Simulation summary

crystal; case; theory; remark; D_0 [eV]
gas-phase dissociation CuCl(py) → CuCl + pyridine; py: pyridine; B2GP-PLYP-D3(BJ)//ωB97X-D3(BJ); not checked against measurements; 2.06
gas-phase SiFBrI₂ fragmenting into SiFBrI and atomic iodine; -; B2GP-PLYP-D3(BJ)//ωB97X-D3(BJ); not checked against measurements; 3.03
the gas-phase dissociation SiFI2 → SiI2 + F; -; PBE0-D3(BJ)//ωB97X-D3(BJ); not checked against measurements; 4.68
removal of OH from gaseous GeH(OH) to leave GeH; -; B2GP-PLYP-D3(BJ)//ωB97X-D3(BJ); not checked against measurements; 4.28
the gas-phase dissociation Hf(NEtMe) → Hf + NEtMe; -; ωB97M-V//ωB97X-D3(BJ); "not checked against measurements; an atom's spin-orbit lowering may be too small"; 3.83
gas-phase GeH(SiH₃) fragmenting into Ge(SiH₃) and atomic hydrogen; -; ωB97M-V//ωB97X-D3(BJ); not checked against measurements; 2.88
Ag + H dissociation channel of the isolated AgH molecule; -; B2GP-PLYP-D3(BJ)//ωB97X-D3(BJ); not checked against measurements; 2.15
gas-phase WOI fragmenting into WI and atomic oxygen; -; CCSD(T)//ωB97X-D3(BJ); "not checked against measurements; some of this molecule's thresholds have a large triples correction"; 7.54